Simulation summary

Pb2CGe (11-20) surface (R3m), film 6.1 angstroms in thickness by DFT (PBEsol) => calculated band gap Eg 0.00 eV
Si2CGe (11-20) surface (P3m1), film 6.9 angstroms in thickness by DFT (PBE) => surface formation energy 0.27 J/m^2
zinc blende SnGe (110) surface, H-passivated thin film, t = 10.8 Å by DFT (PBE) => ionization potential (IP) 4.43 eV
Ti2CN (10-10) surface (R-3m), film 4.3 angstroms in thickness by rev-vdW-DF2 (remark: doubtful: it includes the strain energy of another functional's geometry) => surface formation energy 4.15 J/m^2
TiSiC2 (11-20) surface (P3m1), film 9.7 angstroms in thickness by DFT (PBEsol) => calculated band gap Eg 0.95 eV
HfZrN2Cl2, Ti(Zr) in a sheet, 1 out of 4 by DFT (PBEsol) (remark: doubtful) => E_vac − E_CBM 4.92 eV
ScSbSeTe2, Hg(Sb) in a sheet, 1 out of 7 by r2SCAN meta-GGA => calculated widest DOS gap near the Fermi level EF 0.829 eV, calculated occupied-unoccupied gap 0.000 eV
Al3AsPSb (C2221) by DFT (PBEsol) => directionally averaged hole effective mass (harmonic mean) 0.243 m_e, GH 36.38 GPa, isotropic Young's modulus in the Voigt–Reuss–Hill (VRH) scheme 92.83 GPa, highest Gamma-point phonon wavenumber of the calculated cell 401.8 cm^-1, mixing energy relative to Al3As2Sb and Al3P2Sb in the I-4m2 structure 0.262 meV per atom, Hill-averaged Poisson ratio 0.276
Sn3GeSi2N8 (Pm), V(N)^{0} (site 1 of 8), supercell size: 28 atoms by DFT (PBE) (remark: doubtful) => total spin moment per cell 0.345 μ_B, maximum site-projected spin moment 0.109 μ_B
Cd2Mg3ZnO6 (Cm) by MACE-MPA-0 (machine-learned potential) => GH 31.31 GPa, isotropic Young's modulus in the Voigt–Reuss–Hill (VRH) scheme 84.96 GPa, highest Gamma-point phonon wavenumber of the calculated cell 550.7 cm^-1, mixing energy relative to CdZn2O3 and CdMg2O3 in the Cm structure -4.428 meV per atom, Hill-averaged Poisson ratio 0.357, speed of sound (longitudinal, polycrystalline) 5.498 km/s
Pt7PdGeSi7 (Pm), neutral Ge-on-Pt antisite (site 3 of 5), 32-atom cell, from the pure elements by rev-vdW-DF2 (remark: doubtful: it includes the strain energy of another functional's geometry) => E_f 3.22 eV
chalcopyrite CuGaS2 (110) surface (I-42d), film 9.4 angstroms in thickness by DFT (PBE) => ionization potential (IP) 5.35 eV